Computed values

crystal, symmetry, system, functional, remark, result
WBaPO6, P312, -, N12, without LO-TO splitting, highest phonon wavenumber at q = 0 (without LO–TO splitting) 801 cm-1
Y2FeCoGe4, C2, Amm2 order, r²SCAN, -, lattice parameter a 4.147 Å; lattice constant b 16.48 Å; lattice parameter c 4.135 Å; crystallographic density D_x 6.855 g/cm³; mean nearest-neighbour (NN) spacing 2.483 Å
pyrophyllite dehydroxylate (Al2Si4O11), -, -, r2SCAN+D3(BJ), -, hole effective mass m_h* harmonically averaged over directions 4.063 m_0
alpha-KrF2, I4/mmm, -, vdW-DF2, -, calculated minimum vertical band gap 3.450 eV